Simulation summary

HISS predicts that monoclinic CdCuAg₄ (space group #12) has a computed band-gap energy of 0.0 eV.
PET-MAD-S 1.6 (machine-learned potential) predicts that orthorhombic ordered RaZn₂As₀.₅P₁.₅ (space group #38) has a lowest ω_opt(Γ) (< 0 if imaginary) of 30.21 1/cm.